DFT results

Compound; Space group; Case; Theory; Remark; Result
4H-SiC; P6_3mc; defect pair of interstitial N and P substituting for Si (N_i–P_Si); HSE; shallow levels aren't counted; "highest charge state in which the defect is stable 2 e; lowest stable charge state q_min 0 e"
SrGa2As2; P2/m; As vacancy, site 2n at 0.24 0.5 0.02, in the growth that favours it most; r2SCAN with HSE06 band edges; -; defect formation energy E^f for a mid-gap Fermi level 2.17 eV
chalcopyrite ZnGeP2; I-42d; P on the Ge site (P_Ge); HSE; -; "E(0/+) - E_VBM 1.63 eV; donor ionization energy (0/+) 0.26 eV; acceptor ionization energy (−/0) 1.72 eV; E_CBM - E(−/0) 0.17 eV"
hexagonal Sr2Mg17(10-10); P6_3/mmc; outermost layer half a plane of Sr2Mg2, subsurface 2 Mg; r²SCAN; -; surface energy per unit area 0.80 J/m^2